Calculated properties

We ran r2SCAN+rVV10 on Al(111) deposited on Te2O5(001) (remark: this method failed a lab check: work of separation) and found that its ideal work of separation (W_sep) is 3.00 J m⁻².
We ran r2SCAN+rVV10 on KTaO3(100) deposited on BaSrTi2O6(110) [perovskite (100)] and found that its ideal work of separation (W_sep) is 1.18 J m⁻², its minimum distance across the interface d_min is 2.01 Å and its interface dipole Δ is -2.66 eV.